Calculated properties

compound	space group	theory	remark	bulk modulus [GPa]
Sc₄PdIn₃	No. 123	HISS	-	81
Ca₂Sc₂Sb₂P	No. 139	DFT-PBEsol	-	56
ZrTiNb2Mn8	P3m1	DFT-r2SCAN	doubtful: the cells may be in different spin or electronic states, so their differences needn't come from the stated change	242
Zr₃Fe₂Cu	No. 123	DFT-PBEsol	-	156
Hf₂ZrTiN₂	No. 38	DFT-PBEsol	-	202
BeHgS₂	No. 122	DFT-PBEsol	-	77
Fe₂Co₃Ni₄	No. 12	MEAM (force field)	doubtful: it relaxed to a cell whose proportions differ from the given one's by over 8%	200
HfTiS₄	No. 74	DFT-PBEsol	-	48
HfMo₂N₃	No. 182	DFT-PBEsol	-	334
Au4Ga3Sn3	P3m1	DFT-PBEsol	-	85
HfTi₄C₅	No. 87	MACE-MPA-0 (machine-learned potential)	-	252
MgBiS₂Br	No. 12	PET-OMat-S (machine-learned potential)	-	33
Pt₂Au₃Ag₂	No. 12	MACE-MPA-0 (machine-learned potential)	-	139
Ca₃Mg₄Y₂	No. 164	DFT-PBEsol	-	32
Cd₄Zn₄S₃Se₅	No. 156	PET-MAD-S 1.6 (machine-learned potential)	-	58
RbK₂Cl₃	No. 71	PET-MAD-S 1.6 (machine-learned potential)	-	18